First-principles data

According to r2SCAN, Gd₄Si₂O₇S₃ (I4₁/amd, #141) has a formation enthalpy of -3.13 eV/atom.
According to r2SCAN, the (410) surface of MoB (Pnma) (slab: large) has a meta-GGA (r2SCAN) adsorption energy for *F of -0.69 eV.
At the r2SCAN level, CuRhVO₆ (P-42₁m, #113) shows a formation enthalpy of -1.39 eV/atom.
At the r2SCAN level, GdSc15O24 (R-3) shows a B0 of 180 GPa.